Simulation summary

RuZr6Te2 (space group P31m, trigonal), point defect I_Te, 1-in-6 replacement / r2SCAN / energy of substitution 1.67 eV
(100) Ga5ZnLa6 surface (space group Immm, orthorhombic), 7.9 Å thick layer / PBEsol / electronic density of states near the Fermi level (within about 0.2 eV) 1.266 states/eV per atom
CsClF (space group I4/mmm, tetragonal) / PBEsol (remark: doubtful) / hole effective mass (harmonic mean over directions) 4.385 m_e
PdKRbBr4 (space group Pmmm, orthorhombic) / HSE06 (remark: doubtful) / calculated maximum bandgap in the neighbourhood of the Fermi energy 2.633 eV
ZrInSn (space group Cmcm), (001) surface, 6.2 Å film / HSEsol / calculated electronic band gap 0.00 eV
CoPt3Cu4 (space group C2) / HSE06 / calculated electronic band gap 0.00 eV
(110) Rh4VMg3 surface (space group P4/mmm, tetragonal), 6.5 Å thick layer / r2SCAN / γ_surf 1.84 J/m²
ZnRh3La2P4 (space group P-4m2, tetragonal) / HSEsol / electronic density of states near the Fermi level (within about 0.4 eV) 0.264 states/eV per atom
(001) Sn6Rh4La surface (space group I-42m, tetragonal), 4.8 Å thick layer / HSEsol (remark: doubtful: it includes the strain energy of another functional's geometry) / γ_surf 1.27 J/m²
(100) AgMgBa surface (space group P4/nmm, tetragonal), 4.7 Å thick layer / PBEsol / electronic density of states near the Fermi level (within about 0.2 eV) 0.704 states/eV per atom
PtTiSe4 (space group C2/m, monoclinic), free-standing 2D crystal, 2-layer / SOGGA / calculated E_g^dir 0.714 eV
Fe4EuCaSi4 (space group Cmmm, orthorhombic) / PBEsol+U+SOC / net magnetic moment μ 0.89 Bohr magnetons per atom